Calculated properties

According to r2SCAN, a Fe substitutional on Ga (site 1 of 3) in Ga5AlN6 (R3, rhombohedral) (20% Fe substitution) has a net magnetic moment of the simulation cell (spin only) of 5 μ_B and a highest spin magnetic moment among all atomic sites of 3.908 μ_B.
At the LDA level, a neutral Ge monovacancy in Ge2SiN4 (I-42d, tetragonal) (28-atom supercell) shows a net magnetic moment of the simulation cell (spin only) of 4 μ_B and a highest spin magnetic moment among all atomic sites of 0.240 μ_B.
According to PBE+D4, Au substituting for Zn in rutile ZnF2 (P42/mnm) (1 in 8) has a net magnetic moment of the simulation cell (spin only) of 1 μ_B and a highest spin magnetic moment among all atomic sites of 0.649 μ_B.
At the r2SCAN level, a neutral Mn vacancy in ilmenite-type MnNiO3 (R-3) (40-atom cell) shows a net magnetic moment of the simulation cell (spin only) of 7 μ_B and a highest spin magnetic moment among all atomic sites of 2.437 μ_B.
According to PBEsol, a neutral Zr monovacancy in anatase-type zirconia (30-atom supercell) has a net magnetic moment of the simulation cell (spin only) of 4 μ_B and a highest spin magnetic moment among all atomic sites of 0.560 μ_B.
According to vdW-DF-cx, an Al substitutional on Si in Hg2SiO4 (Fddd, orthorhombic) (1-in-4 replacement) (remark: doubtful) has a net magnetic moment of the simulation cell (spin only) of 0.328 μ_B and a highest spin magnetic moment among all atomic sites of 0.035 μ_B.
At the PBE level, a B substitutional on C (site 2 of 5) in SnC (tin carbide) (R3m, rhombohedral) (20% B substitution) (remark: doubtful) shows a net magnetic moment of the simulation cell (spin only) of 0.286 μ_B and a highest spin magnetic moment among all atomic sites of 0.102 μ_B.
At the PBEsol level, a F substitutional on O (next to 1 W) in WO3 (tungsten trioxide) (P-421m, tetragonal) (1-in-24 replacement) (remark: doubtful) shows a net magnetic moment of the simulation cell (spin only) of 0.330 μ_B and a highest spin magnetic moment among all atomic sites of 0.016 μ_B.